Computed values

## AlGaAsSb (Pmm2)
PBEsol results
bulk modulus B: 60 GPa